As measured, undoped AlN (P63mc) has a band gap of 6.0 eV (direct). An O substitutional on N (O_N) in wurtzite aluminium nitride (site fraction 1/24) was studied in DFT-LDA, where its calculated maximum gap around the Fermi energy equals 3.768 eV and its calculated HOMO-LUMO gap equals 0.000 eV.
CaMg3Te8 in R-3 was studied in DFT (PBE), where its calculated VBM–CBM gap equals 1.25 eV.
Within LAK, the (010) facet of Pb4SnSe5 in R-3m, rhombohedral (thickness t = 4.3 Å) is found to have an electron affinity (EA) of 3.11 eV.
Measurements on InN (P63mc) find an electron affinity of 5.8 eV. The (11-20) facet of w-indium(III) nitride (thickness t = 3.6 Å) was studied in DFT (PBE), where its electron affinity (EA) equals 4.38 eV.
The (010) facet of CdPbO2 in P21/m, monoclinic (thickness t = 4.0 Å) was studied in HSE06@PBE, where its calculated VBM–CBM gap equals 3.43 eV.
Within DFT-LDA, a sheet of epsilon-gallium(II) selenide (layer count 3) is found to have a cleavage energy Ecl of 0.14 J/m^2.
Within HSE06@PBE, the (11-20) facet of MgZn2Te3 in P3m1, trigonal (thickness t = 4.4 Å) is found to have an E_vac − E_VBM of 6.09 eV.
Within DFT (PBE), the (0001) facet of niobium digermanide in P6222, hexagonal (thickness t = 6.8 Å) is found to have a work function Φ of 4.23 eV.
The (100) surface of CaCo2P2 in I4/mmm (5.7 Å film) was studied in DFT (PBEsol), where its work function Φ equals 4.05 eV.
The (100) facet of CoAuGeSi in Pmn21, orthorhombic (thickness t = 7.1 Å) was studied in RPBE (remark: doubtful: it includes the strain energy of another functional's geometry), where its surface energy equals 0.96 J/m^2.
Within DFT (PBE), the (10-10) facet of MgIn5 in P-62m, hexagonal (thickness t = 10.1 Å) is found to have a work function Φ of 3.95 eV.
A Mn substitutional on Ti (Mn_Ti) in TiPtSi in F-43m, cubic (25% Mn substitution) was studied in r2SCAN meta-GGA, where its M_tot per cell equals 3 Bohr magnetons and its largest local magnetic moment (spin contribution) equals 3.886 Bohr magnetons.
Within DFT (PBEsol), PtZnGa2Al2 in R3m, rhombohedral is found to have a volume per atom of 17.4 Å^3/atom.
Within DFT (PBE), NiAs-type nickel monotelluride in P63/mmc, hexagonal (+0.5% biaxial strain in the (0001) plane) is found to have a density of electronic states g(E) within roughly 0.4 eV on either side of the Fermi level of 0.648 states/eV per atom.
A sheet of AlP was studied in HSE06@PBE, where its calculated VBM–CBM gap equals 3.21 eV.
Within DFT (PBEsol), the (11-20) surface of SrCdF4 in R-3m (7.9 Å film) is found to have an electron affinity (EA) of 2.64 eV.